Computed values

- Bi5 cluster adsorbed on the clean (-111) surface of monoclinic HfO2, unreacted on the surface: r2SCAN+rVV10 (remark: this method missed its lab check) energy of the heaped or upright form less the flat-lying form -0.39 eV